Calculated properties

the surface reaction RhCl(PF3)2(ads) + Al(ads) → Rh(PF3)2(ads) + AlCl(ads) on Rh(100) was studied in rev-vdW-DF2 (remark: the barrier may be far too high, as the path may not begin at the reactant's lowest pose), where its d_TS(Rh-Cl), breaking bond equals 3.50 Å, its Cl–Al distance in the transition state, forming bond equals 2.71 Å, its transition-state imaginary-mode wavenumber with immobile slab atoms, sign dropped equals 117 cm^-1, its net atomic Bader charges summed over the adsorbate in the transition state equals 0.82 e and its ΔE_ZPE‡ for the forward reaction equals 0.00 eV.